Relaxed structures from a DFT study of the reaction Ga(CH3)2* → GaCH3* + CH3* (decomposition of an adsorbed fragment; the group's CH3 moves to a surface Ge atom that is three or more bonds from its site, and its Ga atom bonds to a surface Ge atom that is two bonds from its site) at the two atoms of one dimer (Ge-Ga(CH3)2 and Ge-CH3) on otherwise clean Ge(001)-2×1

They can include metastable forms and reference structures, such as a clean host or a free molecule. Learned potentials proposed many of the starting structures, and made any amorphous part.

A slab (C3GaGe112H41), relaxed in r2SCAN+rVV10 with the first 64 atoms held:
157
Lattice="16.001 0 0 0 16.001 0 0 0 27.5" pbc="T T F"
H 2 0.829 6
H 6 0.829 6
H 10.001 0.829 6
H 14.001 0.829 6
H 2 3.171 6
H 6 3.171 6
H 10.001 3.171 6
H 14.001 3.171 6
H 2 4.829 6
H 6 4.829 6
H 10.001 4.829 6
H 14.001 4.829 6
H 2 7.171 6
H 6 7.171 6
H 10.001 7.171 6
H 14.001 7.171 6
H 2 8.83 6
H 6 8.83 6
H 10.001 8.83 6
H 14.001 8.83 6
H 2 11.172 6
H 6 11.172 6
H 10.001 11.172 6
H 14.001 11.172 6
H 2 12.83 6
H 6 12.83 6
H 10.001 12.83 6
H 14.001 12.83 6
H 2 15.172 6
H 6 15.172 6
H 10.001 15.172 6
H 14.001 15.172 6
Ge 2 2 7
Ge 6 2 7
Ge 10.001 2 7
Ge 14.001 2 7
Ge 2 6 7
Ge 6 6 7
Ge 10.001 6 7
Ge 14.001 6 7
Ge 2 10.001 7
Ge 6 10.001 7
Ge 10.001 10.001 7
Ge 14.001 10.001 7
Ge 2 14.001 7
Ge 6 14.001 7
Ge 10.001 14.001 7
Ge 14.001 14.001 7
Ge 0 2 8.414
Ge 4 2 8.414
Ge 8.001 2 8.414
Ge 12.001 2 8.414
Ge 0 6 8.414
Ge 4 6 8.414
Ge 8.001 6 8.414
Ge 12.001 6 8.414
Ge 0 10.001 8.414
Ge 4 10.001 8.414
Ge 8.001 10.001 8.414
Ge 12.001 10.001 8.414
Ge 0 14.001 8.414
Ge 4 14.001 8.414
Ge 8.001 14.001 8.414
Ge 12.001 14.001 8.414
Ge 15.941 0.001 9.823
Ge 4.057 4.003 9.831
Ge 7.979 4 9.827
Ge 12.033 4.005 9.838
Ge 15.972 3.999 9.825
Ge 4.018 7.994 9.817
Ge 7.949 7.999 9.82
Ge 12.029 7.987 9.809
Ge 15.959 7.998 9.818
Ge 4.054 12.008 9.819
Ge 7.98 12.005 9.819
Ge 12.06 12.013 9.808
Ge 15.996 12.004 9.821
Ge 4.025 15.998 9.836
Ge 7.945 15.999 9.833
Ge 12.002 15.997 9.835
Ge 1.97 -0.001 11.148
Ge 2.013 4 11.143
Ge 1.982 8 11.148
Ge 9.994 7.964 11.121
Ge 10.033 12.03 11.12
Ge 9.999 4.019 11.181
Ge 2.029 11.994 11.155
Ge 9.965 15.982 11.183
Ge 13.971 0.01 11.326
Ge 6.033 4.006 11.343
Ge 14.009 4.002 11.332
Ge 5.975 7.99 11.315
Ge 13.99 7.982 11.307
Ge 6.017 12.016 11.318
Ge 14.028 12.013 11.304
Ge 5.987 15.99 11.355
Ge 10.094 10.001 12.401
Ge 2.001 2 12.534
Ge 9.994 2 12.546
Ge 2.031 5.997 12.519
Ge 2.073 9.993 12.535
Ge 2.003 14 12.539
Ge 9.982 6.017 12.584
Ge 9.935 13.973 12.581
Ge 5.976 10.004 12.736
Ge 14.019 10.001 12.73
Ge 6.006 2.003 12.804
Ge 13.994 2.004 12.8
Ge 5.982 6.01 12.814
Ge 13.943 6 12.797
Ge 6.028 13.987 12.835
Ge 14.016 14.005 12.775
Ge 8.164 10.011 13.832
Ge 11.929 9.986 14.022
Ge 0.087 1.861 14.131
Ge 8.093 1.876 14.149
Ge 3.913 2.128 14.132
Ge 11.907 2.151 14.144
Ge 3.879 5.906 14.114
Ge 0.068 6.038 14.071
Ge 0.098 9.962 14.065
Ge 3.926 10.078 14.143
Ge 3.919 13.869 14.133
Ge 11.918 13.969 14.096
Ge 0.089 14.146 14.137
Ge 11.851 5.934 14.152
Ge 8.054 6.121 14.21
Ge 8.1 14.049 14.237
Ge 10.967 0.045 14.945
Ge 1.032 3.963 14.925
Ge 1.035 12.042 14.925
Ge 3.017 15.997 14.923
Ge 9.026 3.995 14.971
Ge 0.837 7.998 15.344
Ge 3.364 7.983 15.32
Ge 11.291 8.024 15.328
Ge 11.221 11.948 15.31
Ge 8.783 8.21 15.418
Ge 8.713 11.878 15.368
Ge 3.412 4.016 15.727
Ge 11.41 4.028 15.747
Ge 3.415 11.986 15.727
Ge 0.623 0.005 15.75
Ge 8.598 15.999 15.772
Ga 7.92 10.059 16.883
H 13.106 8.077 17.114
H 5.051 7.762 17.206
C 3.966 7.868 17.19
C 12.017 8.11 17.156
H 11.703 9.039 17.633
H 5.527 10.495 17.599
H 3.515 6.991 17.653
H 11.654 7.262 17.735
H 3.68 8.763 17.742
C 6.428 10.211 18.147
H 6.246 9.286 18.691
H 6.664 11.012 18.849

A slab (C3GaGe112H41), relaxed in r2SCAN+rVV10 with the first 64 atoms held:
157
Lattice="16.001 0 0 0 16.001 0 0 0 27.5" pbc="T T F"
H 2 0.829 6
H 6 0.829 6
H 10.001 0.829 6
H 14.001 0.829 6
H 2 3.171 6
H 6 3.171 6
H 10.001 3.171 6
H 14.001 3.171 6
H 2 4.829 6
H 6 4.829 6
H 10.001 4.829 6
H 14.001 4.829 6
H 2 7.171 6
H 6 7.171 6
H 10.001 7.171 6
H 14.001 7.171 6
H 2 8.83 6
H 6 8.83 6
H 10.001 8.83 6
H 14.001 8.83 6
H 2 11.172 6
H 6 11.172 6
H 10.001 11.172 6
H 14.001 11.172 6
H 2 12.83 6
H 6 12.83 6
H 10.001 12.83 6
H 14.001 12.83 6
H 2 15.172 6
H 6 15.172 6
H 10.001 15.172 6
H 14.001 15.172 6
Ge 2 2 7
Ge 6 2 7
Ge 10.001 2 7
Ge 14.001 2 7
Ge 2 6 7
Ge 6 6 7
Ge 10.001 6 7
Ge 14.001 6 7
Ge 2 10.001 7
Ge 6 10.001 7
Ge 10.001 10.001 7
Ge 14.001 10.001 7
Ge 2 14.001 7
Ge 6 14.001 7
Ge 10.001 14.001 7
Ge 14.001 14.001 7
Ge 0 2 8.414
Ge 4 2 8.414
Ge 8.001 2 8.414
Ge 12.001 2 8.414
Ge 0 6 8.414
Ge 4 6 8.414
Ge 8.001 6 8.414
Ge 12.001 6 8.414
Ge 0 10.001 8.414
Ge 4 10.001 8.414
Ge 8.001 10.001 8.414
Ge 12.001 10.001 8.414
Ge 0 14.001 8.414
Ge 4 14.001 8.414
Ge 8.001 14.001 8.414
Ge 12.001 14.001 8.414
Ge 4.029 0.005 9.833
Ge 7.954 -0.001 9.841
Ge 11.999 0.005 9.836
Ge 15.943 0.004 9.817
Ge 4.059 3.993 9.817
Ge 7.99 3.994 9.824
Ge 12.061 3.989 9.819
Ge 15.982 4 9.828
Ge 4.019 8.005 9.816
Ge 7.964 8.008 9.831
Ge 12.041 8.013 9.806
Ge 15.954 8 9.815
Ge 4.058 11.998 9.827
Ge 7.961 11.999 9.816
Ge 12.028 11.994 9.832
Ge 15.98 12.001 9.823
Ge 1.971 0.002 11.138
Ge 2.032 4 11.14
Ge 10.035 3.961 11.14
Ge 1.978 7.997 11.141
Ge 10.025 8.006 11.136
Ge 2.023 12.002 11.145
Ge 9.975 0.027 11.206
Ge 9.982 11.976 11.155
Ge 13.971 0.026 11.312
Ge 6.02 3.981 11.314
Ge 14.024 4.005 11.33
Ge 5.974 8.005 11.308
Ge 13.992 7.984 11.309
Ge 6.02 11.999 11.345
Ge 14.008 11.998 11.316
Ge 5.986 0.019 11.353
Ge 10.114 5.984 12.435
Ge 1.986 1.999 12.529
Ge 2.012 5.999 12.534
Ge 1.992 9.998 12.528
Ge 1.994 14.005 12.53
Ge 9.917 13.971 12.53
Ge 9.928 2.023 12.632
Ge 9.923 9.991 12.562
Ge 6.002 5.996 12.728
Ge 14.034 14.014 12.746
Ge 6.024 2.02 12.841
Ge 13.971 2.009 12.801
Ge 13.982 6.003 12.793
Ge 5.987 9.979 12.799
Ge 14.021 9.99 12.759
Ge 5.992 14.011 12.796
Ge 8.177 6.015 13.851
Ge 0.069 1.869 14.12
Ge 3.902 2.128 14.118
Ge 3.939 5.859 14.12
Ge 11.886 5.894 14.104
Ge 0.081 6.125 14.108
Ge 0.085 9.857 14.13
Ge 11.92 9.916 14.065
Ge 3.898 10.119 14.124
Ge 3.903 13.875 14.124
Ge 0.086 14.135 14.13
Ge 8.068 14.117 14.141
Ge 11.941 14.081 14.067
Ge 11.9 2.234 14.171
Ge 8.052 9.9 14.18
Ge 8.074 2.021 14.274
Ge 3.004 0.004 14.916
Ge 10.901 0.143 14.921
Ge 0.972 3.998 14.902
Ge 3.018 7.981 14.912
Ge 0.973 11.995 14.909
Ge 11.065 12.007 14.929
Ge 11.228 7.916 15.329
Ge 8.577 12.017 15.331
Ge 8.835 4.159 15.386
Ge 8.726 7.851 15.457
Ge 0.61 0.007 15.742
Ge 8.55 0.01 15.741
Ge 3.359 3.993 15.725
Ge 0.624 7.979 15.736
Ge 3.364 11.999 15.73
Ge 11.385 4.096 15.785
Ga 7.718 5.91 16.722
H 5.403 6.925 16.974
C 11.997 7.999 17.14
H 13.085 8.041 17.076
C 8.207 12.015 17.262
H 7.126 12.016 17.404
C 5.969 6.206 17.57
H 5.401 5.282 17.669
H 11.704 7.104 17.689
H 11.629 8.882 17.663
H 8.628 11.122 17.721
H 8.63 12.907 17.723
H 6.138 6.638 18.559

A slab (C3GaGe112H41), relaxed in r2SCAN+rVV10 with the first 64 atoms held:
157
Lattice="16.001 0 0 0 16.001 0 0 0 27.5" pbc="T T F"
H 2 0.829 6
H 6 0.829 6
H 10.001 0.829 6
H 14.001 0.829 6
H 2 3.171 6
H 6 3.171 6
H 10.001 3.171 6
H 14.001 3.171 6
H 2 4.829 6
H 6 4.829 6
H 10.001 4.829 6
H 14.001 4.829 6
H 2 7.171 6
H 6 7.171 6
H 10.001 7.171 6
H 14.001 7.171 6
H 2 8.83 6
H 6 8.83 6
H 10.001 8.83 6
H 14.001 8.83 6
H 2 11.172 6
H 6 11.172 6
H 10.001 11.172 6
H 14.001 11.172 6
H 2 12.83 6
H 6 12.83 6
H 10.001 12.83 6
H 14.001 12.83 6
H 2 15.172 6
H 6 15.172 6
H 10.001 15.172 6
H 14.001 15.172 6
Ge 2 2 7
Ge 6 2 7
Ge 10.001 2 7
Ge 14.001 2 7
Ge 2 6 7
Ge 6 6 7
Ge 10.001 6 7
Ge 14.001 6 7
Ge 2 10.001 7
Ge 6 10.001 7
Ge 10.001 10.001 7
Ge 14.001 10.001 7
Ge 2 14.001 7
Ge 6 14.001 7
Ge 10.001 14.001 7
Ge 14.001 14.001 7
Ge 0 2 8.414
Ge 4 2 8.414
Ge 8.001 2 8.414
Ge 12.001 2 8.414
Ge 0 6 8.414
Ge 4 6 8.414
Ge 8.001 6 8.414
Ge 12.001 6 8.414
Ge 0 10.001 8.414
Ge 4 10.001 8.414
Ge 8.001 10.001 8.414
Ge 12.001 10.001 8.414
Ge 0 14.001 8.414
Ge 4 14.001 8.414
Ge 8.001 14.001 8.414
Ge 12.001 14.001 8.414
Ge 4.029 0.005 9.833
Ge 7.955 -0.001 9.841
Ge 11.998 0.005 9.836
Ge 15.943 0.004 9.817
Ge 4.059 3.994 9.816
Ge 7.99 3.993 9.824
Ge 12.062 3.989 9.819
Ge 15.982 4 9.828
Ge 4.019 8.005 9.816
Ge 7.964 8.008 9.83
Ge 12.041 8.013 9.806
Ge 15.954 8 9.815
Ge 4.058 11.998 9.827
Ge 7.961 11.999 9.816
Ge 12.028 11.994 9.832
Ge 15.98 12.001 9.824
Ge 1.971 0.003 11.138
Ge 2.032 4.001 11.14
Ge 10.036 3.959 11.14
Ge 1.978 7.998 11.14
Ge 10.025 8.006 11.136
Ge 2.023 12.003 11.145
Ge 9.975 0.027 11.208
Ge 9.981 11.975 11.156
Ge 13.971 0.026 11.312
Ge 6.02 3.98 11.313
Ge 14.024 4.005 11.33
Ge 5.975 8.005 11.308
Ge 13.992 7.984 11.309
Ge 6.02 11.999 11.345
Ge 14.008 11.997 11.316
Ge 5.987 0.019 11.353
Ge 10.112 5.983 12.431
Ge 1.986 2 12.528
Ge 2.009 6 12.534
Ge 1.992 9.999 12.528
Ge 1.994 14.006 12.53
Ge 9.917 13.97 12.531
Ge 9.928 2.022 12.635
Ge 9.922 9.99 12.562
Ge 6.003 5.995 12.727
Ge 14.034 14.014 12.746
Ge 6.025 2.02 12.842
Ge 13.971 2.009 12.8
Ge 13.981 6.003 12.793
Ge 5.987 9.979 12.799
Ge 14.021 9.99 12.759
Ge 5.993 14.011 12.796
Ge 8.177 6.011 13.85
Ge 0.069 1.868 14.12
Ge 3.902 2.125 14.116
Ge 3.937 5.857 14.116
Ge 11.884 5.895 14.102
Ge 0.08 6.125 14.109
Ge 0.086 9.856 14.13
Ge 11.919 9.918 14.065
Ge 3.897 10.117 14.122
Ge 3.904 13.873 14.125
Ge 0.087 14.134 14.13
Ge 8.068 14.118 14.142
Ge 11.941 14.084 14.067
Ge 11.903 2.237 14.173
Ge 8.051 9.903 14.18
Ge 8.075 2.026 14.277
Ge 3.004 0.002 14.916
Ge 10.903 0.147 14.92
Ge 0.971 3.997 14.902
Ge 3.022 7.978 14.913
Ge 0.973 11.995 14.909
Ge 11.066 12.01 14.93
Ge 11.226 7.917 15.328
Ge 8.578 12.019 15.332
Ge 8.83 4.167 15.393
Ge 8.723 7.847 15.449
Ge 0.611 0.007 15.742
Ge 8.552 0.012 15.741
Ge 3.358 3.988 15.723
Ge 0.626 7.979 15.737
Ge 3.364 11.996 15.73
Ge 11.384 4.099 15.784
Ga 7.747 5.923 16.764
H 5.215 5.963 17
C 11.991 7.999 17.14
H 13.079 8.04 17.078
C 8.207 12.017 17.263
H 7.126 12.023 17.404
C 6.033 6.16 17.697
H 11.697 7.104 17.689
H 11.623 8.883 17.662
H 8.624 11.121 17.721
H 8.634 12.906 17.725
H 5.95 7.181 18.07
H 5.95 5.454 18.524

A slab (C3GaGe112H41), relaxed in r2SCAN+rVV10 with the first 64 atoms held:
157
Lattice="16.001 0 0 0 16.001 0 0 0 27.5" pbc="T T F"
H 2 0.829 6
H 6 0.829 6
H 10.001 0.829 6
H 14.001 0.829 6
H 2 3.171 6
H 6 3.171 6
H 10.001 3.171 6
H 14.001 3.171 6
H 2 4.829 6
H 6 4.829 6
H 10.001 4.829 6
H 14.001 4.829 6
H 2 7.171 6
H 6 7.171 6
H 10.001 7.171 6
H 14.001 7.171 6
H 2 8.83 6
H 6 8.83 6
H 10.001 8.83 6
H 14.001 8.83 6
H 2 11.172 6
H 6 11.172 6
H 10.001 11.172 6
H 14.001 11.172 6
H 2 12.83 6
H 6 12.83 6
H 10.001 12.83 6
H 14.001 12.83 6
H 2 15.172 6
H 6 15.172 6
H 10.001 15.172 6
H 14.001 15.172 6
Ge 2 2 7
Ge 6 2 7
Ge 10.001 2 7
Ge 14.001 2 7
Ge 2 6 7
Ge 6 6 7
Ge 10.001 6 7
Ge 14.001 6 7
Ge 2 10.001 7
Ge 6 10.001 7
Ge 10.001 10.001 7
Ge 14.001 10.001 7
Ge 2 14.001 7
Ge 6 14.001 7
Ge 10.001 14.001 7
Ge 14.001 14.001 7
Ge 0 2 8.414
Ge 4 2 8.414
Ge 8.001 2 8.414
Ge 12.001 2 8.414
Ge 0 6 8.414
Ge 4 6 8.414
Ge 8.001 6 8.414
Ge 12.001 6 8.414
Ge 0 10.001 8.414
Ge 4 10.001 8.414
Ge 8.001 10.001 8.414
Ge 12.001 10.001 8.414
Ge 0 14.001 8.414
Ge 4 14.001 8.414
Ge 8.001 14.001 8.414
Ge 12.001 14.001 8.414
Ge 15.955 0.003 9.817
Ge 4.049 4.003 9.832
Ge 7.974 4 9.835
Ge 12.045 4.006 9.843
Ge 15.979 3.999 9.827
Ge 4.002 7.994 9.822
Ge 7.938 8.002 9.825
Ge 12.042 7.988 9.812
Ge 15.963 7.997 9.817
Ge 0.003 12.005 9.818
Ge 4.041 12.008 9.818
Ge 7.956 12.003 9.814
Ge 12.069 12.011 9.808
Ge 4.025 15.999 9.827
Ge 7.946 15.995 9.837
Ge 12.02 15.997 9.831
Ge 1.98 0.002 11.143
Ge 9.997 7.947 11.111
Ge 10.02 12.019 11.091
Ge 2.015 4.011 11.154
Ge 10.005 4.011 11.181
Ge 1.972 7.998 11.164
Ge 2.026 11.984 11.166
Ge 9.983 15.984 11.174
Ge 13.987 0.022 11.319
Ge 6.021 4.018 11.349
Ge 14.021 4.018 11.34
Ge 5.96 7.99 11.32
Ge 13.999 7.975 11.313
Ge 5.997 12.008 11.323
Ge 14.038 12.004 11.303
Ge 5.982 15.998 11.35
Ge 10.061 9.997 12.389
Ge 1.996 1.998 12.526
Ge 2.01 5.994 12.543
Ge 1.997 14.005 12.526
Ge 9.991 1.992 12.562
Ge 9.985 6.01 12.589
Ge 2.048 9.995 12.554
Ge 9.914 13.952 12.561
Ge 14.107 9.999 12.733
Ge 5.977 2.009 12.8
Ge 14.027 2.011 12.799
Ge 5.934 6.02 12.83
Ge 14.008 6.005 12.825
Ge 5.917 9.997 12.752
Ge 5.986 13.993 12.819
Ge 14.066 14.009 12.752
Ge 8.121 10.006 13.831
Ge 11.981 9.927 13.973
Ge 0.11 1.886 14.141
Ge 8.068 1.891 14.142
Ge 3.895 2.143 14.139
Ge 11.936 2.183 14.145
Ge 11.877 5.941 14.131
Ge 3.839 5.958 14.149
Ge 0.104 6.168 14.149
Ge 0.137 9.833 14.146
Ge 3.893 13.868 14.136
Ge 0.114 14.132 14.147
Ge 11.959 14.07 14.071
Ge 8.033 6.107 14.193
Ge 3.877 10.028 14.177
Ge 8.063 14.08 14.204
Ge 3.01 0.005 14.923
Ge 10.91 0.114 14.933
Ge 1.007 4.031 14.904
Ge 1.005 11.981 14.898
Ge 11.044 11.975 14.862
Ge 9.022 4 14.97
Ge 11.287 8.015 15.329
Ge 3.19 7.984 15.389
Ge 8.79 8.193 15.386
Ge 8.631 11.908 15.368
Ge 3.381 4.032 15.717
Ge 11.407 4.053 15.742
Ge 3.378 11.979 15.709
Ge 0.618 0.012 15.756
Ge 8.551 0.006 15.766
Ge 0.638 7.999 15.797
Ga 7.95 9.993 16.872
H 5.114 7.808 17.077
C 12.032 8.143 17.144
H 13.122 8.136 17.085
C 4.03 7.882 17.175
H 5.571 10.546 17.531
H 11.699 9.065 17.62
H 3.658 6.993 17.685
H 11.7 7.288 17.733
H 3.778 8.765 17.762
C 6.457 10.271 18.108
H 6.243 9.378 18.694
H 6.708 11.102 18.768

A slab (C3GaGe112H41), relaxed in r2SCAN+rVV10 with the first 64 atoms held:
157
Lattice="16.001 0 0 0 16.001 0 0 0 27.5" pbc="T T F"
H 2 0.829 6
H 6 0.829 6
H 10.001 0.829 6
H 14.001 0.829 6
H 2 3.171 6
H 6 3.171 6
H 10.001 3.171 6
H 14.001 3.171 6
H 2 4.829 6
H 6 4.829 6
H 10.001 4.829 6
H 14.001 4.829 6
H 2 7.171 6
H 6 7.171 6
H 10.001 7.171 6
H 14.001 7.171 6
H 2 8.83 6
H 6 8.83 6
H 10.001 8.83 6
H 14.001 8.83 6
H 2 11.172 6
H 6 11.172 6
H 10.001 11.172 6
H 14.001 11.172 6
H 2 12.83 6
H 6 12.83 6
H 10.001 12.83 6
H 14.001 12.83 6
H 2 15.172 6
H 6 15.172 6
H 10.001 15.172 6
H 14.001 15.172 6
Ge 2 2 7
Ge 6 2 7
Ge 10.001 2 7
Ge 14.001 2 7
Ge 2 6 7
Ge 6 6 7
Ge 10.001 6 7
Ge 14.001 6 7
Ge 2 10.001 7
Ge 6 10.001 7
Ge 10.001 10.001 7
Ge 14.001 10.001 7
Ge 2 14.001 7
Ge 6 14.001 7
Ge 10.001 14.001 7
Ge 14.001 14.001 7
Ge 0 2 8.414
Ge 4 2 8.414
Ge 8.001 2 8.414
Ge 12.001 2 8.414
Ge 0 6 8.414
Ge 4 6 8.414
Ge 8.001 6 8.414
Ge 12.001 6 8.414
Ge 0 10.001 8.414
Ge 4 10.001 8.414
Ge 8.001 10.001 8.414
Ge 12.001 10.001 8.414
Ge 0 14.001 8.414
Ge 4 14.001 8.414
Ge 8.001 14.001 8.414
Ge 12.001 14.001 8.414
Ge 7.942 -0.001 9.83
Ge 15.936 0.001 9.822
Ge 4.064 4.003 9.83
Ge 7.985 3.999 9.826
Ge 12.043 4.005 9.837
Ge 15.978 4.001 9.829
Ge 4.012 7.995 9.818
Ge 7.954 7.999 9.819
Ge 12.03 7.988 9.809
Ge 15.944 7.998 9.819
Ge 4.059 12.007 9.816
Ge 7.985 12.004 9.817
Ge 12.064 12.01 9.81
Ge 15.99 12.003 9.822
Ge 4.023 15.998 9.835
Ge 11.999 15.998 9.832
Ge 1.966 0.003 11.141
Ge 2.028 4.002 11.145
Ge 1.971 8 11.143
Ge 9.996 7.969 11.124
Ge 2.033 12.005 11.143
Ge 10.034 12.019 11.121
Ge 10.007 4.013 11.176
Ge 9.96 15.977 11.177
Ge 13.965 0.008 11.323
Ge 6.037 4.002 11.342
Ge 14.017 4.008 11.338
Ge 5.975 7.992 11.307
Ge 13.981 7.988 11.321
Ge 6.021 12.02 11.314
Ge 14.028 12.004 11.314
Ge 5.985 15.99 11.353
Ge 10.109 9.995 12.418
Ge 1.996 2.002 12.533
Ge 9.991 1.994 12.544
Ge 1.992 6.002 12.538
Ge 2.017 10.002 12.529
Ge 1.989 14.005 12.533
Ge 9.994 6.012 12.573
Ge 9.934 13.972 12.567
Ge 5.994 10.001 12.727
Ge 6.001 2.001 12.805
Ge 13.993 2.002 12.795
Ge 5.998 6.016 12.804
Ge 13.971 6.001 12.809
Ge 14.027 10 12.759
Ge 6.021 13.989 12.832
Ge 13.997 14.004 12.772
Ge 8.174 9.999 13.846
Ge 11.926 9.991 14.044
Ge 0.082 1.878 14.128
Ge 8.089 1.868 14.149
Ge 3.908 2.135 14.133
Ge 11.906 2.142 14.142
Ge 3.907 5.878 14.132
Ge 11.867 5.927 14.134
Ge 0.072 6.137 14.128
Ge 0.097 9.874 14.114
Ge 3.934 10.14 14.123
Ge 3.906 13.878 14.121
Ge 11.894 13.953 14.087
Ge 0.072 14.139 14.128
Ge 8.069 6.109 14.196
Ge 8.099 14.033 14.224
Ge 3.007 0.003 14.916
Ge 10.959 0.036 14.94
Ge 0.979 4.01 14.916
Ge 3.018 8.014 14.912
Ge 0.978 12.008 14.901
Ge 9.028 3.984 14.966
Ge 11.315 8.004 15.325
Ge 11.225 11.946 15.345
Ge 8.817 8.163 15.421
Ge 8.723 11.881 15.383
Ge 0.614 0.007 15.742
Ge 3.371 4.006 15.745
Ge 11.413 4.027 15.736
Ge 0.626 8.01 15.735
Ge 3.363 12.012 15.728
Ge 8.592 15.985 15.764
Ga 7.788 10.01 16.734
H 5.409 9.164 16.967
H 13.111 8.16 17.129
H 13.062 11.915 17.118
C 12.029 8.02 17.161
C 11.977 12.005 17.165
H 11.806 7.067 17.64
C 6.019 9.841 17.571
H 11.712 12.952 17.633
H 11.576 8.826 17.737
H 5.516 10.802 17.662
H 11.571 11.187 17.759
H 6.145 9.399 18.561

A slab (C3GaGe112H41), relaxed in r2SCAN+rVV10 with the first 64 atoms held:
157
Lattice="16.001 0 0 0 16.001 0 0 0 27.5" pbc="T T F"
H 2 0.829 6
H 6 0.829 6
H 10.001 0.829 6
H 14.001 0.829 6
H 2 3.171 6
H 6 3.171 6
H 10.001 3.171 6
H 14.001 3.171 6
H 2 4.829 6
H 6 4.829 6
H 10.001 4.829 6
H 14.001 4.829 6
H 2 7.171 6
H 6 7.171 6
H 10.001 7.171 6
H 14.001 7.171 6
H 2 8.83 6
H 6 8.83 6
H 10.001 8.83 6
H 14.001 8.83 6
H 2 11.172 6
H 6 11.172 6
H 10.001 11.172 6
H 14.001 11.172 6
H 2 12.83 6
H 6 12.83 6
H 10.001 12.83 6
H 14.001 12.83 6
H 2 15.172 6
H 6 15.172 6
H 10.001 15.172 6
H 14.001 15.172 6
Ge 2 2 7
Ge 6 2 7
Ge 10.001 2 7
Ge 14.001 2 7
Ge 2 6 7
Ge 6 6 7
Ge 10.001 6 7
Ge 14.001 6 7
Ge 2 10.001 7
Ge 6 10.001 7
Ge 10.001 10.001 7
Ge 14.001 10.001 7
Ge 2 14.001 7
Ge 6 14.001 7
Ge 10.001 14.001 7
Ge 14.001 14.001 7
Ge 0 2 8.414
Ge 4 2 8.414
Ge 8.001 2 8.414
Ge 12.001 2 8.414
Ge 0 6 8.414
Ge 4 6 8.414
Ge 8.001 6 8.414
Ge 12.001 6 8.414
Ge 0 10.001 8.414
Ge 4 10.001 8.414
Ge 8.001 10.001 8.414
Ge 12.001 10.001 8.414
Ge 0 14.001 8.414
Ge 4 14.001 8.414
Ge 8.001 14.001 8.414
Ge 12.001 14.001 8.414
Ge 7.942 -0.001 9.831
Ge 15.935 0.001 9.822
Ge 4.064 4.003 9.83
Ge 7.985 3.999 9.826
Ge 12.042 4.005 9.838
Ge 15.977 4.001 9.829
Ge 4.013 7.994 9.818
Ge 7.955 8 9.819
Ge 12.03 7.988 9.809
Ge 15.944 7.998 9.82
Ge 4.059 12.008 9.816
Ge 7.985 12.004 9.817
Ge 12.063 12.01 9.81
Ge 15.99 12.003 9.822
Ge 4.023 15.998 9.835
Ge 11.998 15.997 9.832
Ge 1.966 0.003 11.141
Ge 2.027 4 11.144
Ge 1.972 7.999 11.144
Ge 9.997 7.97 11.123
Ge 2.034 12.004 11.143
Ge 10.035 12.02 11.122
Ge 10.006 4.013 11.176
Ge 9.959 15.978 11.178
Ge 13.964 0.008 11.323
Ge 6.036 4.003 11.342
Ge 14.016 4.008 11.339
Ge 5.975 7.992 11.307
Ge 13.981 7.987 11.321
Ge 6.021 12.021 11.313
Ge 14.027 12.004 11.314
Ge 5.985 15.991 11.353
Ge 10.11 9.995 12.418
Ge 1.996 2 12.533
Ge 9.99 1.995 12.545
Ge 1.991 6 12.536
Ge 2.021 10.002 12.531
Ge 1.99 14.005 12.531
Ge 9.994 6.013 12.571
Ge 9.933 13.973 12.568
Ge 5.996 10.002 12.726
Ge 6.001 2.001 12.806
Ge 13.992 2.002 12.796
Ge 5.997 6.015 12.804
Ge 13.969 6.002 12.809
Ge 14.026 10 12.758
Ge 6.023 13.989 12.832
Ge 13.996 14.004 12.772
Ge 8.175 10.003 13.845
Ge 11.927 9.992 14.046
Ge 0.082 1.877 14.127
Ge 8.089 1.868 14.15
Ge 3.907 2.136 14.133
Ge 11.905 2.143 14.143
Ge 3.905 5.877 14.13
Ge 11.865 5.928 14.135
Ge 0.072 6.136 14.127
Ge 0.097 9.873 14.113
Ge 3.94 10.139 14.126
Ge 3.907 13.882 14.119
Ge 11.893 13.956 14.086
Ge 0.072 14.141 14.127
Ge 8.069 6.109 14.193
Ge 8.1 14.033 14.227
Ge 3.007 0.006 14.918
Ge 10.959 0.037 14.942
Ge 0.978 4.009 14.916
Ge 3.021 8.014 14.912
Ge 0.975 12.008 14.899
Ge 9.028 3.985 14.966
Ge 11.311 8.005 15.327
Ge 11.225 11.948 15.345
Ge 8.813 8.166 15.417
Ge 8.723 11.88 15.386
Ge 0.614 0.007 15.742
Ge 3.368 4.007 15.745
Ge 11.413 4.028 15.736
Ge 0.628 8.01 15.734
Ge 3.36 12.016 15.722
Ge 8.591 15.985 15.766
Ga 7.792 10.008 16.744
H 13.103 8.113 17.138
H 13.067 12.009 17.111
C 12.018 8.011 17.165
H 5.487 9.032 17.222
C 11.979 12.018 17.163
H 5.463 10.796 17.499
H 11.758 7.07 17.65
C 6.042 9.881 17.626
H 11.589 8.836 17.734
H 11.637 11.16 17.74
H 11.648 12.933 17.654
H 6.207 9.71 18.692
